When layer-doped Pca21 HfO2 (Y cation fraction 6.25%, adjacent cation planes parallel to the ab plane filled in succession, charge compensated by vacancies on 1.56% of the O sublattice) (fully relaxed Hf30Y2O63 supercell) is calculated with r2SCAN+rVV10, the mean polar off-site displacement of the anion sublattice from fluorite is 0.277 Å.